| compound | space group | case | functional | remark | result |
|---|---|---|---|---|---|
| Sn<sub>3</sub>Sb<sub>2</sub>As | #139 | (001)-oriented surface, 17.9 Å thick layer | HSE06 hybrid DFT | doubtful: it includes the strain energy of another functional's geometry | surface energy 0.26 J/m2 |
| Rb<sub>2</sub>K<sub>2</sub>ZnP<sub>2</sub> | #160 | - | GGA-PBEsol | - | density 2.530 g/cm³; mean distance to the nearest neighbour 2.856 Å; lattice constant a 5.706 Å; lattice constant c 26.29 Å; mean distance from K to its 9 nearest neighbours 3.641 Å; mean distance from Rb to its 9 nearest neighbours 3.639 Å |
| Pd6AuSn12 | R-3 | neutral Sn vacancy (4-fold site), 38-atom cell | r2SCAN meta-GGA | - | density of states within about 0.4 eV of the Fermi level 0.427 states/eV per atom |
| Al<sub>3</sub>N<sub>2</sub>As | #156 | V<sub>Al</sub><sup>0</sup> (site 6 of 6), 36-site supercell, all Δμ = 0 relative to the elemental phases | mBEEF | doubtful: it includes the strain energy of another functional's geometry | formation energy 2.00 eV |
| InCrBF6 | P1 | - | r2SCAN+rVV10 | - | largest spin moment on one atom 3.169 μB |
| LaRhGe<sub>2</sub> | #63 | (001)-oriented surface, 8.7 Å thick layer | GGA-PBEsol | - | density of states within about 0.2 eV of the Fermi level 0.659 states/eV per atom |
| Fe<sub>6</sub>Co | #139 | - | PBEsol+SOC | - | density of states within about 0.2 eV of the Fermi level 0.810 states/eV per atom; largest spin moment on one atom 2.535 μB; largest orbital moment on one atom, in size 0.069 μB |
| L12 TiPt<sub>3</sub> | #221 | (311)-oriented surface, 3.5 Å thick layer | r2SCAN+SOC | doubtful: it includes the strain energy of another functional's geometry | surface energy 2.32 J/m2 |
| Fr<sub>2</sub>Na<sub>3</sub>Br<sub>5</sub> | #12 | (010)-oriented surface, 9.3 Å thick layer | r2SCAN+rVV10 | - | ionization potential 6.08 eV |
| CrMoCN | #156 | (11-20)-oriented surface, 5.6 Å thick layer | PET-OMat-S (machine-learned potential) | - | surface energy 2.00 J/m2 |
| Zr<sub>2</sub>CuAs<sub>4</sub> | #115 | V<sub>Cu</sub><sup>0</sup>, 28-atom simulation cell | r2SCAN meta-GGA | - | density of states within about 0.4 eV of the Fermi level 0.235 states/eV per atom |
| theta-TaN | #187 | Al<sub>Ta</sub>, on 1 of 18 sublattice sites | GGA-PBEsol | - | density of states within about 0.4 eV of the Fermi level 0.267 states/eV per atom |
| Cs<sub>2</sub>WClBr<sub>5</sub> | #107 | K<sub>Cs</sub>, on 1 of 8 sublattice sites | GGA-PBEsol | - | density of states within about 0.4 eV of the Fermi level 0.806 states/eV per atom |
| HfZrCTe | #164 | Ta<sub>Hf</sub>, on 1 of 8 sublattice sites | r2SCAN+SOC | doubtful: it includes the strain energy of another functional's geometry | substitution energy 1.32 eV |
| BaNi<sub>3</sub> | #166 | (11-20)-oriented surface, 12.2 Å thick layer | r2SCAN+rVV10 | - | work function 3.04 eV |
| Pb3SnSe2Te2 | R3m | Sb substituting for Te (next to 6 Pb), 1 in 8 | r2SCAN meta-GGA | - | substitution energy 1.34 eV |
| rhombohedral Po | - | C<sub>i</sub><sup>0</sup>, 32-atom simulation cell | optB88-vdW | - | density of states within about 0.4 eV of the Fermi level 0.601 states/eV per atom |
| IrBiS | #29 | - | r2SCAN meta-GGA | - | calculated widest gap near the Fermi level 0.832 eV; calculated gap between filled and empty levels 0.832 eV |
| 1T-CrTe<sub>2</sub> | #164 | nanosheet, 3-layer slab | GGA-PBEsol | - | density of states within about 0.2 eV of the Fermi level 0.564 states/eV per atom; spin polarisation near the Fermi level 56.14 %; largest spin moment on one atom 2.680 μB |
| SrFeB | #129 | (100)-oriented surface, 9.2 Å thick layer | PBEsol+DMFT | - | largest lasting moment of a d shell in the paramagnet 0.548 μB; largest instantaneous moment of a d shell 1.768 μB; mass enhancement of the quasiparticles 1.471 |
| TiTaPtAl<sub>3</sub> | #38 | Au<sub>Pt</sub>, on 1 of 6 sublattice sites | DFT-LDA | doubtful: it includes the strain energy of another functional's geometry | substitution energy 0.83 eV |
| Cs<sub>2</sub>SnHg<sub>2</sub>Te<sub>4</sub> | #2 | - | GGA-PBEsol | - | lattice constant a 4.688 Å; lattice constant b 8.727 Å; lattice constant c 8.824 Å |
| ScPt<sub>2</sub>Si<sub>2</sub> | #129 | - | HSEsol | - | density of states within about 0.4 eV of the Fermi level 0.368 states/eV per atom |
| ZrNiSi2 | Cmcm | Al substituting for Ni, 1 in 8 | HSE06 hybrid DFT | - | density of states within about 0.4 eV of the Fermi level 0.257 states/eV per atom |